First-principles data

Sn2Ge3C (P3m1), +2.4% biaxial strain in the (10-10) plane
functional: r2SCAN
near-Fermi-level density of states (DOS, window half-width ≈ 0.2 eV): 0.103 states/eV per atom
strain energy: 11.87 meV per atom
mean in-plane stress σ∥ (positive = tensile): 3.434 GPa